Simulation summary

Task: estimate the AM05 result for orthorhombic Cu2GeSe3 in Imm2 (-1% biaxial strain in the (001) plane).
Answer: calculated band gap 0.00 eV
Measurements on unstrained Cu2GeSe3 (Imm2) find a band gap of 0.78 eV (direct).

Task: estimate the DFT-r2SCAN result for monoclinic Ba$_{4}$PtP in P2/m (-1% biaxial strain in the (010) plane).
Answer: longest P bond length in the first coordination shell 3.173 angstrom